First-principles data

HSE06 gives Cl on C's site next to interstitial F in 4H-SiC (space group P63mc) (on the hexagonal site of C, net spin 0 μB at charge 0 and 1 μB at charge -1, in a metastable form at charge 0) a transition level above valence band (0/-1) of 2.93 eV and a transition level below conduction band (0/-1) of 0.21 eV.